r²SCAN-D4//PBE0-D3(BJ) run on gas-phase reaction WF3 → WF2 + F (remark: the program warned about an electronic state; spin-orbit coupling is treated only roughly; a ground state's spin is unsure) finished: enthalpy change for the reaction at 298 K = 574.6 kJ mol⁻¹